Simulation summary

Formula & Space group & System & Theory & Remark & Result \\
\hline
Ti & No. 194 & Os impurity & r²SCAN & this method missed its lab check on differences between solutes; this route is in doubt & equilibrium activation energy for diffusion by the vacancy mechanism, relative to its most stable site 2.99 eV \\
the reaction cyclo[CCCHCHCH]* → CHCHCHCC* on Al/Cu-terminated η2-CuAl(001) (axes b < c < a) & - & - & harmonic transition-state theory on r2SCAN+rVV10//rev-vdW-DF2 & the same calculation in rev-vdW-DF2 missed its lab check on barriers; the surface itself rearranges & log10 of the reverse rate constant in s⁻¹ at 300 °C 9.5 \\